Compound  Space group  Case  Theory  Result
monoclinic VInTe₂O₈  #14  -  r2SCAN+U+rVV10  magnetic moment 0.00 μ_B/atom
Sc3Ti5N8  R-3m  -  DFT (r2SCAN)  volumetric mass density 5.01 g/cm³; formation energy with respect to competing phases 8 meV/atom; atomization energy per atom 6.63 eV per atom; D(E_F) 0.36 per eV per atom
orthorhombic Ta₂HfN₄  #63  -  DFT (r2SCAN)  volume per atom 11.1 Å3/atom
LaP2  Cc  (010) surface  DFT (r2SCAN)  molecular H₂ adsorption energy (DFT, r2SCAN) -0.14 eV
monoclinic Cd₅HgO₆  #12  -  HSE06 with spin-orbit coupling where it matters, over all directions  electron band mass 0.15 m₀
Ba4BiO6  R-3c  -  DFT (r2SCAN)  volume per atom 19.1 Å3/atom
TlTi₂C MAX phase  -  -  DFT (r2SCAN)  formation energy -0.68 eV per atom
rhombohedral CrIn₃O₆  #148  (21-34) slab  r2SCAN+U+rVV10  electron affinity at the semilocal level 3.90 eV; IE (semilocal DFT) 5.69 eV
stannite-type copper zinc germanium sulfide  -  (001) slab  HSE06, as a correction to r2SCAN+rVV10  IP (HSE06, most stable facet) 5.34 eV; HSE06 electron affinity 3.49 eV
cubic GaSc₃O₆  #206  -  r2SCAN+rVV10  splitting between the lowest and next conduction bands at the conduction band minimum 1.23 eV; minimum splitting between the top two valence bands near the VBM 0.00 eV; m_h* along the lightest direction 7.17 m₀; hole effective mass in the heaviest direction 7.17 m₀; magnitude of the exchange splitting of the valence band edge 0.00 eV; energy separation between the highest and second-highest valence bands at the VBM k-point 0.01 eV
tetragonal MgY₂Ge₂  #127  (310) slab  DFT (PBEsol)  surface formation energy 1.33 J m-2
orthorhombic PrTeI  #59  interstitial arsenic atom  the study of a defect (r2SCAN+rVV10, against HSE06's band edges)  defect formation energy at mid-gap under the most favorable growth conditions 1.95 eV; energy to form the interstitial from its elemental reservoir at a mid-gap Fermi level 1.71 eV
cubic Cd₃Mg₁₂PbTe₁₆  #217  -  HSEsol  formation energy -0.87 eV per atom
trigonal MoBa₂₄Te₁₅O₇₂  #156  -  r2SCAN with spin-orbit coupling  Rashba contribution to the spin texture at the conduction band edge (r2SCAN) 0.00 %; r2SCAN VBM valley splitting 0.000 meV
orthorhombic Al₂Cu₃Gd  #65  -  DFT (r2SCAN)  magnetic moment 0.00 μ_B/atom
CdAl4As4S  R3m  -  DFT (r2SCAN)  formation energy -0.68 eV per atom